Q: What does HISS give for Bi_Si in α-quartz silicon dioxide [P3_221, #154] (μ_tot(q = 0) = 1 μB, μ_tot(q = -1) = 0 μB) (remark: such values missed their lab check)?
A: The vertical optical emission energy, conduction band to defect, charge 0 before capture is 3.60 eV, the Franck-Condon photoionization energy for electron release from charge -1 is 6.59 eV, the vertical emission energy for radiative hole capture at charge state -1 is 2.38 eV and the vertical hole photoionization energy of the defect in charge state 0 is 5.37 eV.

Q: What does rev-vdW-DF2 give for solid Ga(PMe3)Cl3 (hypothetical molecular crystal built by substitution into the Al analogue's structure, P21/m, 2 f.u. per primitive cell) (remark: this method missed its lab check on differences between like compounds)?
A: The zero-point contribution to ΔH_sub is -3.0 kJ mol⁻¹.

Q: What does r²SCAN-D4//ωB97X-D3(BJ) give for the electron-induced loss of a singly charged chlorine cation from gas-phase NHCl leaving neutral NH and 2 free electrons (remark: not checked against measurements)?
A: The thermochemical threshold at 0 K is 15.80 eV.

Q: What does B3LYP-D4/C-PCM give for the first transition state in the aqueous oxidation of the Si-C bond of Si(OSiH3)3-CH3 (a cluster model of a low-k organosilicate) by H2O2 (3 further explicit waters, etchant at 1 mol/L, multistep oxidation; at this point: Si-O forms and 2 H transfers)?
A: The length of the Si–C bond to the leaving group is 1.871 Å, the magnitude of the imaginary vibrational frequency is 433 cm^-1, the Si···O distance for the bond being formed is 1.931 Å and the entering group–reaction centre–leaving group angle is 86 deg.

Q: What does r²SCAN give for indium(III) phosphide (InP) [F-43m, #216] (under (001)[100] shear, all other stress components relaxed)?
A: The E_strain at shear strain γ = 1.4% is 0.7 meV per atom, the E_strain at shear strain γ = 3.5% is 4.5 meV per atom, the E_strain at shear strain γ = 7% is 18.0 meV per atom, the E_strain at shear strain γ = 10.5% is 40.5 meV per atom, the E_strain at shear strain γ = 14% is 71.8 meV per atom and the E_strain at shear strain γ = 17.5% is 111.9 meV per atom.

Q: What does HSE06 ΔSCF on r²SCAN geometries give for In on Si's site next to N on Si's site in diamond cubic Si [Fd-3m] (charge 0, atom: N with 3 Si at 1.91 to 1.92 Å and 1 In at 2.51 Å, part of the defect) (remark: such values missed their lab check; one k-point can split like atoms by about 0.3 eV)?
A: The N 1s core-level shift with respect to N_Si in the -1 charge state is 1.26 eV.

Q: What does transition-state theory on PBEsol give for a single Cu adatom at a B step (with a triangular microfacet), with Ru in every second site of its edge, of Cu(111) (remark: the same calculation in r2SCAN+rVV10 missed its lab check on barriers; the added element's arrangement is assumed)?
A: The rate constant k(25 °C) per path for hops along the step's lower edge is 480000 s⁻¹, the rate constant k(100 °C) per path for hops along the step's lower edge is 1.1e+07 s⁻¹, the rate constant k(250 °C) per path for hops along the step's lower edge is 3.7e+08 s⁻¹ and the rate constant k(400 °C) per path for hops along the step's lower edge is 2.7e+09 s⁻¹.

Q: What does LDA on r²SCAN+rVV10 geometries give for a free-standing (111) film of 5 cation layers cut from monoclinic (P21/c) HfO2 (with 1 × (O added as a peroxide) on each face per 49 Å² cell) (remark: not checked against measurements)?
A: The surface energy σ (mean of both faces, relative to the crystal and free O2 at 0 K) is 1.6 J/m^2, the energy measured from the monoclinic (P21/c) bulk and a reservoir of free O2 at 0 K is 487.6 meV per cation, the ΔE_rxn for bare film + O2 → surface peroxide, per O added (negative if exothermic) is -0.110 eV and the absolute electrostatic potential energy difference between the vacuum regions on either side of the slab is 0.00 eV.

Task: estimate the r²SCAN result for an O atom (bonded to 2 In and 1 Ga; 3.97 Å from the defect) at interstitial H (charge +1; as a hydroxyl; nearest metals Ga at 2.4 Å, In at 2.7 Å, Ga at 2.8 Å, Zn at 2.9 Å and In at 3.5 Å) in low-density a-InGaZnO4 (ρ = 5.53 g/cm³) (remark: not checked against measurements; a learned potential made the glass; without the cell's charged background, about 0.2 eV higher per unit of positive charge; with the core hole its sign may differ).
Answer: initial-state O 1s core-level binding energy shift relative to the O average in the defect-free film -0.13 eV and ΔEB(O 1s, initial state) with respect to the same site in the defect-free cell 0.18 eV

Task: estimate the transition-state theory on rev-vdW-DF2//r²SCAN+rVV10 result for bis(ethylcyclopentadienyl)ruthenium adsorbed on a full inhibitor layer of ethanol (bound by EtOH + OH* → C2H5O* + H2O; 5.4 per nm²) on a-Al2O3 with an OH site density of 7.2 sites/nm² (in-plane cell area 1.11 nm², pressure of the gas 10 Pa) (remark: not checked against measurements; one patch of a glass that a learned potential made; the slab has a lower form; with estimated vibrations).
Answer: log10(θ) at adsorption-desorption equilibrium for the intact molecule, 250 °C, reactions ignored -8.8

Q: What does rev-vdW-DF2 give for the reaction CH3CNHC* → CH3CNC* + H* on Rh(111)?
A: The TS N···H distance (bond cleavage) is 1.51 Å, the absolute value of the transition-state imaginary frequency, frozen slab is 1093 cm^-1, the Bader charge on the adsorbate in the transition state (net) is -0.40 e and the zero-point energy correction to the forward activation energy is -0.21 eV.

Q: What does PBE0-D3(BJ)//ωB97X-D3(BJ) give for the gas-phase dissociative ionization e⁻ + GeHMeCl → GeHCl⁺ + CH3 + 2 e⁻ (remark: not checked against measurements)?
A: The thermochemical threshold at 0 K is 11.11 eV.

Task: estimate the scalar-relativistic r²SCAN result for an isolated pair of neutral Be and Se atoms (lowest electronic state found, spin-unrestricted).
Answer: 2M_S at R = 0.1 Å 2, 2M_S at R = 0.15 Å 0.00, 2M_S at R = 0.2 Å 0.00, 2M_S at R = 0.25 Å 0.00, 2M_S at R = 0.3 Å 0.00 and 2M_S at R = 0.35 Å 0.00

Task: estimate the PBE0-D3(BJ)//ωB97X-D3(BJ) result for the Al(CH3)2 + OH abstraction channel of the gas-phase O + AlH(CH3)2 reaction.
Answer: H(products) − H(reactants) at 298 K -86.5 kJ mol⁻¹

Task: estimate the r²SCAN result for C on N's site next to a vacancy of B in BN [F-43m] (charge -2) (remark: such values missed their lab check).
Answer: ΔEB(N 1s) relative to the perfect crystal (initial state, mean of 3 atoms 2.1 Å from the defect centre) -3.34 eV and ΔEB(N 1s) relative to the perfect crystal (initial state, mean of 3 atoms 3.2 Å from the defect centre) -0.78 eV

Task: estimate the ωB97M-V/SMD//B3LYP-D4 result for H3O⁺-mediated Si–N bond hydrolysis in Si(CH3)(NH2)2–NHSiH3 (SiCN cluster model) in aqueous solution (microsolvated by 3 extra waters, 1 mol/L etchant, associative route) (remark: this method missed its lab check).
Answer: electronic energy of INT3 (adduct) relative to the separated reactants -137.0 kJ mol⁻¹, relative electronic energy of TS4 (Si–N bond breaking, separated reactants set to zero) -117.0 kJ mol⁻¹ and electronic energy of the product complex relative to the isolated reactants -190.9 kJ mol⁻¹

Q: What does r²SCAN give for an O atom (bonded to 3 In; 2.77 Å from the defect) at interstitial H (charge -1; as H on metal; nearest metals In at 1.8 Å, In at 2.7 Å, In at 2.7 Å, In at 3.1 Å and In at 3.1 Å) in amorphous mixed oxide of indium, gallium and zinc in the atomic proportions 10:1:1 (remark: not checked against measurements; a learned potential made the glass; usually not the lowest form at this charge; without the cell's charged background, about 0.2 eV higher per unit of positive charge; with the core hole its sign may differ)?
A: The initial-state O 1s core-level binding energy shift relative to the O average in the defect-free film is -0.06 eV and the ΔEB(O 1s, initial state) with respect to the same site in the defect-free cell is -0.02 eV.

Task: estimate the r²SCAN-D4//ωB97X-D3(BJ) result for the gas-phase dissociative electron attachment e⁻ + Mo(OEt) → Mo⁻ + OEt (remark: not checked against measurements; a structure keeps a stray imaginary mode).
Answer: thermochemical threshold at 0 K 2.58 eV

Task: estimate the RPBE result for interstitial N at the coincidence interface of Si-terminated NiSi2(111) with Ti-terminated TiN(111) (area per solute 0.88 nm², supercell with 7:12 surface cells, rotation angle 10.9°, in-plane strains in TiN of -2.8% and -2.8%) (remark: the same calculation in r2SCAN missed its lab check; an idealized interface, with no sites tried inside the TiN; the conductor would break within itself first).
Answer: solute-induced change in the work of separation per solute atom in the Rice-Wang model, solute on the TiN side after fracture (negative = embrittling) -1.84 eV

Q: What does HSE06 ΔSCF give for a Si atom (bonded to 1 H at 1.70 Å and 4 Si at 2.32 to 2.46 Å; bonded to the added H; 7.9 Å into the Si from the interface) at interstitial H (charge -1; 9.0 Å into the Si from the interface) in a stack of SiO2/Si(001) (biaxial strain: 1.5%, compressive) (remark: atoms' shifts narrowly missed their lab check; one small model of the interface; the frozen core made Si's shifts 12% too large in test molecules)?
A: The BE(Si 2p) − mean BE(Si 2p inside defect-free Si) is -0.47 eV.

Task: estimate the ωB97M-V//ωB97X-D3(BJ) result for the gas-phase dissociative electron attachment e⁻ + BCl3(NHMe2) → BCl2(NHMe2) + Cl⁻ (remark: not checked against measurements).
Answer: thermochemical threshold at 0 K 1.50 eV

Q: What does r²SCAN give for an O atom (bonded to 3 Ga; 3.23 Å from the defect) at interstitial H (charge -1; as a hydroxyl; nearest metals Zn at 2.4 Å, Zn at 2.5 Å, Zn at 2.8 Å, In at 2.9 Å and Ga at 2.9 Å) in amorphous mixed oxide of indium, gallium and zinc in the atomic proportions 1:3:2 (remark: not checked against measurements; a learned potential made the glass; metals trap two of the electrons, and in HSE06 such forms are almost never as stable as charge +1; without the cell's charged background, about 0.2 eV higher per unit of positive charge; with the core hole its sign may differ)?
A: The initial-state O 1s core-level binding energy shift relative to the O average in the defect-free film is 0.34 eV and the ΔEB(O 1s, initial state) with respect to the same site in the defect-free cell is 0.01 eV.

Task: estimate the HSE result for Re on In's site in bixbyite In2O3 [Ia-3] (in its lowest form at each charge) (remark: the supercell may bias an open shell's anisotropy; not checked against measurements).
Answer: ΔE^f (q = +1, EF = Ev, hydrostatic, ΔV/V0 = -1.5%) -66 meV, ΔE^f (q = +1, EF = Ev, hydrostatic, ΔV/V0 = +1.5%) 65 meV, ΔEf at -2% biaxial strain in the (001) plane, lowest-energy defect orientation, q = +1, EF = E_VBM -54 meV, ΔEf at +2% biaxial strain in the (001) plane, lowest-energy defect orientation, q = +1, EF = E_VBM 120 meV, formation energy at -1% strain under [110] uniaxial stress relative to the unstrained crystal, charge state +1, energetically most favourable orientation, Fermi level at the valence band maximum -10 meV and formation energy at +1% strain under [110] uniaxial stress relative to the unstrained crystal, charge state +1, energetically most favourable orientation, Fermi level at the valence band maximum 16 meV

Q: What does rev-vdW-DF2//r²SCAN+rVV10 give for the ligand transfer Cl* + H(Me2amd) → Me2amd* + HCl (Me2amd = N,N'-dimethylacetamidinate), which hands Me2amd to a top Zn atom (originally bonded to 4 Cl) on (100) crystal face of the δ form of ZnCl2 (in-plane supercell area: 1.82 nm2) (remark: not checked against measurements)?
A: The E_ads of the reactant prior to reaction (more negative = stronger binding) is -1.02 eV and the reaction energy from the separated reactants to the separated products, in the surface's lowest form found is 0.27 eV.

Task: estimate the r²SCAN molecular dynamics result for one impact of a neutral 25 eV Ar atom on F- and NH-containing amorphous Si3N4 after atomic rearrangement (incident along the normal, aimed at a point 0.1 Å from the middle of the widest gap between the top atoms, on a line that passes 0.24 Å from H 1.7 Å below the top and 0.37 Å from N 2.5 Å below the top, slab at 0 K) (remark: the total energy wasn't well conserved; one trajectory, not a mean; a learned potential made the glass).
Answer: maximum recoil energy of any Si target atom 1.41 eV, maximum recoil energy of any N target atom 8.28 eV, maximum recoil energy of any F target atom 0.63 eV and maximum recoil energy of any H target atom 3.60 eV

Task: estimate the PBEsol on rescaled r²SCAN geometries (VASP) result for Y_Ru at the (111) intrinsic stacking fault in ruthenium metal (Ru) [Fm-3m, #225] (remark: not checked against measurements).
Answer: E_seg at the site nearest the fault plane, negative for binding 0.800 eV and E_seg at the most stable site near the fault, negative for binding -0.119 eV

Task: estimate the PBEsol (partly with r²SCAN force constants) + T-matrix and Boltzmann transport result for La_C in 4H-silicon carbide [P6_3mc, #186] (4H, C(h) site, q = -1, La off-center, no phonon–carrier scattering, defect density 1e20 cm⁻³, orientational average) (remark: the same calculation in r2SCAN missed its lab check on dopants that give free carriers; the defect's scattering is probably a little low; from a small supercell, whose images affect the defect strongly).
Answer: lattice thermal conductivity at 300 K with defect scattering from force-constant changes only 170 W m⁻¹ K⁻¹

Task: estimate the transition-state theory on optB88-vdW//r²SCAN+rVV10 result for the reaction C2H5O* + H2 → EtOH + H* at a full inhibitor layer of ethanol (bound by EtOH → C2H5O* + ½ H2; 6.7 per nm²) on bare W(110) (1.48 nm² cell, gas at 10 Pa) (remark: r2SCAN+rVV10 missed its lab check on layers' densities and losses; a barrierless path may exist; the saddle may be that of another motion).
Answer: log10 of the backward rate constant (s⁻¹) at 250 °C 11.8 and log10 of the probability of reaction per gas-surface collision at 250 °C -7.0

Task: estimate the ωB97M-V//ωB97X-D3(BJ) result for the gas-phase ion-pair formation e⁻ + Sc(SiH3)Cl2 → ScCl2⁺ + SiH3⁻ + e⁻ (remark: not checked against measurements).
Answer: thermochemical threshold at 0 K 8.08 eV

Q: What does ωB97X-D3(BJ) give for a ligand-transfer intermediate in the gas-phase reaction Ir(CH2CHCH2)(CO)3 + AlH3 → IrH(CO)3 + AlH2(CH2CHCH2) (singlet, both breaking and forming bonds present, off the reaction path)?
A: The d(Al–C) for the bond formed by the reaction is 1.97 Å and the Mayer bond index of the Al-C bond that the reaction creates is 1.06.

Q: What does rev-vdW-DF2 give for the reaction Rh(Me-amd)* → Rh* + Me-amd* on Al/Rh-terminated RhAl(110) (Me-amd: N,N'-dimethylacetamidinate) (remark: this method puts whole depositions too far uphill)?
A: The reaction energy with each species adsorbed separately is -0.09 eV.

Task: estimate the PBEsol (partly with r²SCAN force constants) + T-matrix and Boltzmann transport result for La_Ga in wurtzite gallium(III) nitride [P6_3mc, #186] (uncharged defects, concentration 1×10^20 cm^-3) (remark: the same calculation in r2SCAN missed its lab check; from a small supercell, whose images affect the defect strongly).
Answer: mean phonon-defect scattering rate at 1 THz (mass perturbation only) 0.052 ns⁻¹, mean phonon-defect scattering rate at 1.5 THz (mass perturbation only) 0.31 ns⁻¹, mean phonon-defect scattering rate at 2 THz (mass perturbation only) 1.2 ns⁻¹, mean phonon-defect scattering rate at 3 THz (mass perturbation only) 16 ns⁻¹, mean phonon-defect scattering rate at 4 THz (mass perturbation only) 65 ns⁻¹ and mean phonon-defect scattering rate at 6 THz (mass perturbation only) 24 ns⁻¹